Calculated properties

r²SCAN+rVV10 run on Co_4/NH-TiN(111) (full NH layer on the next N sites) (remark: an idealized termination; this method missed its lab check; reactions weren't searched for, so a lower one may exist) finished: energy of the configuration with broken surface bonds relative to the lowest-energy intact one = -0.63 eV